First-principles data

DFT-r2SCAN predicts that Ca3Zn9Si2 in Immm has an avg. Bader charge (Ca) of 1.35 e, an avg. Bader charge (Zn) of -0.29 e and an avg. Bader charge (Si) of -0.72 e.

r²SCAN+U gives Cr2 Li3 O6 Ti1 in P-1 an avg. Bader charge (Li) of 0.90 e, an avg. Bader charge (Cr) of 1.80 e, an avg. Bader charge (Ti) of 2.00 e and an avg. Bader charge (O) of -1.39 e.

DFT-r2SCAN predicts that cadmium tellurate (CdTeO4) in P2/c has an avg. Bader charge (Cd) of 1.43 e, an avg. Bader charge (Te) of 3.38 e and an avg. Bader charge (O) of -1.20 e.

r²SCAN+rVV10 predicts that half-Heusler LiMgBi has an avg. Bader charge (Li) of 0.87 e, an avg. Bader charge (Mg) of 1.52 e and an avg. Bader charge (Bi) of -2.39 e.

DFT-r2SCAN gives Ca1 La2 Ni1 in Cmcm an avg. Bader charge (Ca) of 1.11 e, an avg. Bader charge (La) of 0.44 e and an avg. Bader charge (Ni) of -2.00 e.

r²SCAN+rVV10 predicts that Ac4ThP5 in I4/m has an avg. Bader charge (Ac) of 1.82 e, an avg. Bader charge (Th) of 2.05 e and an avg. Bader charge (P) of -1.87 e.

DFT-r2SCAN predicts that Ir2 Mg1 Sc3 in P4/mmm has an avg. Bader charge (Sc) of 1.48 e, an avg. Bader charge (Mg) of -0.49 e and an avg. Bader charge (Ir) of -1.98 e.

DFT-r2SCAN predicts that TaMn4Ir in F-43m has an avg. Bader charge (Ta) of 1.13 e, an avg. Bader charge (Mn) of 0.08 e and an avg. Bader charge (Ir) of -1.43 e.

DFT-r2SCAN gives Ba3 Mo1 O9 Y2 in Immm an avg. Bader charge (Ba) of 1.59 e, an avg. Bader charge (Y) of 2.18 e, an avg. Bader charge (Mo) of 2.88 e and an avg. Bader charge (O) of -1.34 e.

DFT-r2SCAN predicts that In2 Nd1 Ni9 in P4/mbm has an avg. Bader charge (Nd) of 1.54 e, an avg. Bader charge (Ni) of -0.26 e and an avg. Bader charge (In) of 0.40 e.

DFT-r2SCAN gives N2 Te1 Th1 Zr1 in P2_1/m an avg. Bader charge (Th) of 2.37 e, an avg. Bader charge (Zr) of 2.27 e, an avg. Bader charge (N) of -1.72 e and an avg. Bader charge (Te) of -1.21 e.

DFT-r2SCAN predicts that In5 Sn6 in C2/m has an avg. Bader charge (In) of 0.14 e and an avg. Bader charge (Sn) of -0.12 e.

DFT-r2SCAN gives O20 Sn7 Ti3 in Cmmm an avg. Bader charge (Ti) of 2.41 e, an avg. Bader charge (Sn) of 2.62 e and an avg. Bader charge (O) of -1.28 e.

DFT-r2SCAN predicts that Pd5PtCu6 in C2/m has an avg. Bader charge (Pd) of -0.19 e, an avg. Bader charge (Pt) of -0.47 e and an avg. Bader charge (Cu) of 0.24 e.

r²SCAN+U predicts that B6 Ba2 Mn1 O12 in R-3 has an avg. Bader charge (Ba) of 1.68 e, an avg. Bader charge (Mn) of 1.60 e, an avg. Bader charge (B) of 2.41 e and an avg. Bader charge (O) of -1.62 e.

DFT-r2SCAN predicts that C1 Cu1 Ir1 Y2 in P4/mmm has an avg. Bader charge (Y) of 1.74 e, an avg. Bader charge (Ir) of -0.91 e, an avg. Bader charge (Cu) of -1.11 e and an avg. Bader charge (C) of -1.45 e.

r²SCAN+rVV10 gives AgAuTe4 in P2/c an avg. Bader charge (Ag) of 0.13 e, an avg. Bader charge (Au) of -0.26 e and an avg. Bader charge (Te) of 0.03 e.

DFT-r2SCAN gives SrInAl in Pnma an avg. Bader charge (Sr) of 1.30 e, an avg. Bader charge (In) of -1.19 e and an avg. Bader charge (Al) of -0.11 e.

r²SCAN+rVV10 gives As4 Ba1 Sr1 in Pm an avg. Bader charge (Ba) of 1.27 e, an avg. Bader charge (Sr) of 1.39 e and an avg. Bader charge (As) of -0.67 e.

DFT-r2SCAN gives LiGaCl3 in Pnma an avg. Bader charge (Li) of 0.92 e, an avg. Bader charge (Ga) of 1.16 e and an avg. Bader charge (Cl) of -0.69 e.

DFT-r2SCAN predicts that Fe7C3 in Pnma has an avg. Bader charge (Fe) of 0.54 e and an avg. Bader charge (C) of -1.27 e.

DFT-r2SCAN gives HoZn in Pm-3m an avg. Bader charge (Ho) of 1.35 e and an avg. Bader charge (Zn) of -1.35 e.

r²SCAN+rVV10 gives Ba2BiMnS5 in Cmc21 an avg. Bader charge (Ba) of 1.49 e, an avg. Bader charge (Bi) of 1.34 e, an avg. Bader charge (Mn) of 1.22 e and an avg. Bader charge (S) of -1.11 e.

DFT-r2SCAN gives B2 Ir2 La1 N1 in I4/mmm an avg. Bader charge (La) of 1.76 e, an avg. Bader charge (Ir) of -0.68 e, an avg. Bader charge (B) of 0.87 e and an avg. Bader charge (N) of -2.13 e.